Computed values

In2O3 (amorphous), In atom (bonded to 6 O at 2.09 to 2.51 Å), no defects, quench #7
functional: LAK on r²SCAN geometries
remark: such values missed their lab check, which had only other elements; a learned potential made the glass
¹¹⁵In NQCC (C_Q): 281 MHz

zinc oxide, N_O-Na_Zn associate, charge -1, spin 1/2, about C3v symmetry, nucleus: O with 4 Zn at 1.96 to 1.99 Å, 3.29 Å from the atom with the most spin, mean of 6 alike
functional: r²SCAN on HSE06 geometries
¹⁷O NQCC: -0.37 MHz
Voronoi spin population of the atom: -0.001 electrons

initially bare W(110), then modified (added H: 7.1 per nm²), recoil ejection of H from the surface, kick along the outward normal to the H atom, which has 3 H-W bonds to the surface and is outermost, 0.85 nm² cell at 0 K
functional: r²SCAN molecular dynamics
remark: this method missed its lab check on differences between elements' cohesive energies; from the kinematics of one elastic head-on hit from behind, so not a sputtering threshold
minimum incident He ion energy to reach the recoil threshold: 4.93 eV
minimum incident Ne ion energy to reach the recoil threshold: 17.5 eV
minimum incident Ar ion energy to reach the recoil threshold: 33.0 eV
minimum incident Kr ion energy to reach the recoil threshold: 67.5 eV
minimum incident Xe ion energy to reach the recoil threshold: 105 eV
threshold electron energy for knock-on ejection: 1.46 keV

the reaction HfHCpCl* → HfHCl* + (Cp)* on Hf/N-terminated HfN(100)
functional: RPBE//rev-vdW-DF2
remark: this method puts whole depositions too far uphill
reaction energy relative to isolated adsorbed species, without coadsorbate interactions: 1.06 eV

bilayer of GaSe-type Ga2SSe (S-Ga-Ga-Se from the bottom) on H-MoTe2 sliding from AbA BccB to AbA CaaC stacking, registry given bottom first, anions in caps, strained to a shared lattice constant a
functional: LDA
remark: not checked against measurements
peak interlayer shear stress (out of AbA BccB stacking): 556 MPa

(110) face of GaAs whose topmost Ga atoms each carry one OH and whose topmost As atoms each carry one H, band of the Mo-O stretch of O bonded to Ga and Mo (mixed with the Ga-O stretch of O bonded to Ga and Mo; one mode per cell) at the reacting site after the step O-H* + MoO2Cl2 → O-MoO2Cl* + HCl, computational cell 1.4 nm² in area
functional: rev-vdW-DF2
remark: not checked against measurements; the product may have lower forms
surface-normal component of the infrared intensity per cell: 150 km/mol

bilayer of GaSe-type GaInS2 (S-In-Ga-S from the bottom) on SnSe2 midway between AbC AbbA and AbC BccB stacking, registry given bottom first, anions in caps, strained to a shared lattice constant a
functional: r²SCAN+rVV10
remark: not checked against measurements
energy relative to AbC AbbA stacking: 15.04 meV per unit cell
van der Waals gap (distance between facing atomic planes): 3.248 angstrom
potential step (top vacuum minus bottom vacuum): 327.9 mV

silicon, Pt_Si-S_Si associate, charge -1, spin 1/2, about Cs symmetry, nucleus: Si with 1 Pt at 2.35 Å and 3 Si at 2.35 to 2.37 Å, 2.35 Å from the atom with the most spin, mean of 2 alike
functional: HSE06
remark: this charge is never the stable one
Voronoi spin population of the atom: 0.145 electrons
atomic s spin population ρs (PAW sphere): 0.015 electrons
p-orbital spin population in the atom's PAW sphere: 0.045 electrons
d-orbital spin population in the atom's PAW sphere: 0.002 electrons

surface reaction MoOBr2_ads → MoBr2_ads + O_ads on tetragonal MoSi2(110) terminated by both Mo and Si atoms
functional: rev-vdW-DF2
dTS(Mo-O), breaking bond: 2.70 angstrom
TS imaginary mode frequency with a frozen slab (absolute value): 57 cm⁻¹
q_Bader(ads) at the TS: -1.86 e
zero-point energy correction to the forward activation energy: -0.03 eV

bare Ru(0001) surface, one impact of a neutral 35 eV Ar atom, θi = 0° from the normal, aim point 0.1 Å off the topmost Ru, impact parameter b = 0.10 Å (top Ru) and 1.48 Å (Ru, 2.0 Å deep), T_slab = 0 K
functional: r²SCAN+rVV10 on r²SCAN geometries
remark: not checked against measurements; not converged with the k-mesh; one trajectory, not a mean
residual energy change ΔE (relaxed slab and departed species at rest minus unperturbed slab and free projectile): 2.97 eV

SrTiO3 (Pm-3m), cleavage on the (110) plane, cubic perovskite structure, a cut that shares one atomic plane's atoms between the two sides, with O outermost on both sides
functional: r2SCAN
remark: in r2SCAN the structure is unstable, or nearly so, even before it's strained; this cut was chosen for its relaxed work, and a flat one may break fewer bonds
rigid-body separation energy E_sep at a crack opening of 1.05 Å: 2.707 J/m2
rigid-body separation energy E_sep at a crack opening of 1.4 Å: 3.438 J/m2
rigid-body separation energy E_sep at a crack opening of 1.9 Å: 4.084 J/m2
rigid-body separation energy E_sep at a crack opening of 2.6 Å: 4.502 J/m2
rigid-body separation energy E_sep at a crack opening of 3.6 Å: 4.701 J/m2
ideal work of separation (rigid, fully separated): 4.774 J/m2

rhombohedral barium titanate (R3m), point defect H_i
functional: HSE06
remark: a lower state may be missing; the host's gap is unsure; not checked against measurements
(+/0) defect level below the bottom of the conduction band: 0.65 eV

the gas-phase protolysis SiHCl(OH)2 + H2O → SiH(OH)3 + HCl
functional: transition-state theory with Eckart tunneling on PBE0-D3(BJ)//ωB97X-D3(BJ)
remark: the same calculation in ωB97M-V missed its lab check on rates
decadic logarithm of the reaction rate constant in cm³ per molecule per second at 100 °C in the high-pressure limit: -22.8
decadic logarithm of the reaction rate constant in cm³ per molecule per second at 200 °C in the high-pressure limit: -21.0
decadic logarithm of the reaction rate constant in cm³ per molecule per second at 300 °C in the high-pressure limit: -19.8
decadic logarithm of the reaction rate constant in cm³ per molecule per second at 400 °C in the high-pressure limit: -19.0

MoF6 adsorbed on Mo(321) already carrying 5.4 Al adatoms per square nanometre, slab area 1.11 × 10⁻¹⁴ cm² per cell
functional: rev-vdW-DF2
q_ads (Bader): -2.41 e
ΔΦ (after minus before adsorption): 0.96 eV
maximum harmonic vibrational wavenumber of the adsorbate: 592 cm⁻¹

amorphous mixed oxide of indium, gallium and zinc in the atomic proportions 5:1:3, Ga atom (bonded to 4 O at 1.79 to 1.87 Å), no defects, quench #5
functional: LAK on r²SCAN geometries
remark: such values missed their lab check; a learned potential made the glass
⁷¹Ga quadrupolar coupling constant C_Q: 7.9 MHz

monoclinic hafnium oxide, La_Hf-Cu_i associate, net magnetization 1 μB (q = -1), 0 μB (q = -2)
functional: r2SCAN
remark: one charge is never the lowest (negative U); the host also self-traps holes; such energies were too low in their lab check
Eem^vert (h⁺ capture, initial q = -2): 3.03 eV

monoclinic zirconia (P21/c), point defect Pd_Zr, charge -3, spin 1/2, about C1 symmetry, nucleus: Zr with 7 O at 2.06 to 2.32 Å, 2.93 Å from the atom with the most spin
functional: HSE06
remark: hardly checked against measurements for such a metal; the isotropic part is numerically unsure by about 3 MHz; the isotropic part lacks core polarization
A(⁹¹Zr) principal value (smallest in magnitude): 1.96 MHz
⁹¹Zr principal hyperfine coupling constant of intermediate magnitude: 2.61 MHz
largest-magnitude principal value of the ⁹¹Zr hyperfine tensor: 2.76 MHz

amorphous mixed oxide of indium, gallium and zinc in the atomic proportions 2:1:3, H atom (of a hydroxyl; nearest O at 1.005 and 1.64 Å; its O has In at 2.20 Å (which has 5 O), Zn at 2.26 Å (5 O), In at 2.40 Å (6 O)) at interstitial H (charge +1; as a hydroxyl; nearest metals In at 2.5 Å, In at 2.6 Å, Ga at 2.6 Å, Zn at 2.7 Å and In at 2.7 Å)
functional: HSE06 on r²SCAN geometries
remark: such values missed their lab check, which had only other elements; a learned potential made the glass
²H C_Q: 0.179 MHz
electric-field-gradient (EFG) asymmetry η: 0.06

a single Mn adatom at an A step (with a square microfacet) of Ti(0001)
functional: RPBE
remark: the adatom is metastable, as it's lower once it enters or rearranges the surface; functionals disagree on its spin
relative energy of the lower-edge step site (terrace = 0): -0.494 eV

aqueous cleavage of the Si-O bond of Si(OH)2-O in the ring Si(OH)2O(SiH2O)4 (a cluster model of SiO2) by HF2⁻ with NH4⁺, 3 additional explicit water molecules, 1 M preassociated etchant, associative pathway
functional: r²SCAN-D4/SMD//B3LYP-D4
remark: this method missed its lab check; in ωB97M-V/SMD it lies below a neighboring minimum, so is no barrier from that side
relative free energy of the second transition structure (H transfer) at 25 °C, with the sum of the isolated reactants set to zero: 24.0 kJ mol⁻¹

alpha-alumina (R-3c), Y_Al-O_i associate, charge -1, spin 1/2, about C1 symmetry, nucleus: Y with 7 O at 2.09 to 2.30 Å, part of the defect, 3.87 Å from the atom with the most spin
functional: DD-PBE0 on HSE06 geometries
remark: this charge is never the stable one
Voronoi spin population of the atom: 0.011 electrons

SiH3N(CH3)2(ads) → SiH2N(CH3)2(ads) + H(ads) on CoSi2(111) (Si termination, Cl precoverage 9.0 nm⁻²), slab area 1.12 × 10⁻¹⁴ cm² per cell
functional: harmonic transition-state theory on optB88-vdW//rev-vdW-DF2
remark: the same calculation in rev-vdW-DF2 missed its lab check on clean surfaces' barriers; the surface itself rearranges; the layer rearranges into a higher form than its reference, and a lower one may exist; may include a further rebuilding of the surface; may be too fast, as any rise to the separated fragments isn't counted
log10 of the forward rate constant in s⁻¹ at 200 °C: 0.5
log10 of the forward rate constant in s⁻¹ at 300 °C: 2.4
log10 of the forward rate constant in s⁻¹ at 400 °C: 3.7
log10 γ (reaction probability per gas-phase collision with the surface, no blocking by the layer, 300 °C): -9.2

amorphous mixed oxide of indium, gallium and zinc in the atomic proportions 4:1:1, In atom (with a share of the trapped electrons; neighbours O at 2.10, 2.14 and 2.15 Å; nearest metal Zn at 2.63 Å; 2.47 Å from the defect) at interstitial H (charge -1; as a hydroxyl; nearest metals Zn at 2.4 Å, In at 2.5 Å, Zn at 2.7 Å, In at 2.8 Å and In at 3.0 Å)
functional: r2SCAN
remark: such values missed their lab check, which had only other elements; a learned potential made the glass; it may ionize in a larger cell; metals trap two of the electrons, and in HSE06 such forms are almost never as stable as charge +1
¹¹⁵In NQCC (C_Q): -331 MHz
electric-field-gradient (EFG) asymmetry η: 0.34

amorphous In-Zn-O with In:Zn = 1:1, O atom (bonded to 2 In and 2 Zn; 3.18 Å from the defect) at interstitial H (charge -1; as H on metal; nearest metals In at 1.9 Å, In at 2.0 Å, In at 2.6 Å, In at 3.2 Å and In at 3.5 Å)
functional: r2SCAN
remark: such values missed their lab check; a learned potential made the glass; usually not the lowest form at this charge; the sign means little, as η is near 1
¹⁷O C_Q: 3.39 MHz
electric-field-gradient (EFG) asymmetry η: 0.96

the aqueous cleavage of the Si-Si bond of SiH2F-SiH3 (a cluster model of silicon) by water (helped by H3PO4), 3 further explicit waters, etchant at 1 mol/L, an alternative to the lowest path found, associative path
functional: LC-ωPBE-D3(BJ)/SMD//B3LYP-D4
remark: this method missed its lab check
overall free-energy barrier ΔG‡ (25 °C, largest climb from the reactants or any earlier minimum): 115.0 kJ mol⁻¹

(10-10) face of AlN whose topmost Al atoms each carry one NH2 and whose topmost N atoms each carry one H, band of the bend of NH bonded to Al and Hf (mixed with the antisymmetric Al-N stretch of NH bonded to three Al; the lower in wavenumber of 2 such; one mode per cell) at the reacting site after the step N-H* + Hf(NEtMe)4 → N-Hf(NEtMe)3* + HNEtMe, computational cell 0.9 nm² in area
functional: r²SCAN+rVV10
remark: noisy force constants; the product may have lower forms
harmonic vibrational wavenumber ν̃: 684 cm⁻¹

interstitial C near SiO2 on the (0001)/(000-1) faces of 4H-SiC, model 3, 1.3 Å inside the a-SiO2 layer from interface 1, the (0001) Si face of 4H-SiC, (1 O, 1 Si) bonding in the +2 charge state, (1 O, 2 Si) in the -2 charge state
functional: HSE06
remark: one site in one model; this method missed its lab check
isotropic part of the 17O hyperfine tensor at the atom with the largest spin, charge state +1: -28.9 MHz

In(CH3)3 + (CH3)2NNH2 → In(CH3N(CH3)NH)(CH3)2 + CH4 (protonolysis, gas phase)
functional: CCSD(T)//ωB97X-D3(BJ)
reaction enthalpy ΔHr (298 K): -56.8 kJ mol⁻¹

amorphous In-Ga oxide (In:Ga = 1:2), Ga atom (bonded to 4 O at 1.87 to 1.91 Å), defect-free, quenched sample 5
functional: LAK on r²SCAN geometries
remark: such values missed their lab check; a learned potential made the glass
⁷¹Ga quadrupolar coupling constant C_Q: 12.2 MHz

Mg3CdTe4 (P-43m), B on Te's site, an ordered alloy, with the pure elements as reservoirs
functional: r²SCAN+rVV10 with HSE06 band edges
remark: not checked against measurements
defect formation energy at mid-gap: 5.94 eV
lowest-formation-energy charge state at midgap: -1 e

zircon-type ZrSiO4, point defect Ta_i
functional: DD-RSH-CAM
remark: this charge state isn't settled
minimum Ta–O interatomic distance in charge state +5: 1.81 angstrom
minimum Ta–O interatomic distance in charge state +4: 1.94 angstrom
minimum Ta–O interatomic distance in charge state +3: 2.00 angstrom
minimum Ta–O interatomic distance in charge state +2: 2.07 angstrom
minimum Ta–O interatomic distance in charge state +1: 2.12 angstrom
minimum Ta–O interatomic distance in charge state 0: 2.16 angstrom

gaseous RhH(OAc)2, name: bis(acetato)hydridorhodium
functional: binary-encounter-Bethe (BEB) theory on G0W0 levels//ωB97X-D3(BJ)
remark: not checked against measurements
rate coefficient for ionization by electron impact (Maxwell–Boltzmann distribution, k_BT_e = 2 eV): 4.5e-16 m³/s
rate coefficient for ionization by electron impact (Maxwell–Boltzmann distribution, k_BT_e = 3 eV): 3.8e-15 m³/s
rate coefficient for ionization by electron impact (Maxwell–Boltzmann distribution, k_BT_e = 5 eV): 2.6e-14 m³/s
rate coefficient for ionization by electron impact (Maxwell–Boltzmann distribution, k_BT_e = 10 eV): 1.4e-13 m³/s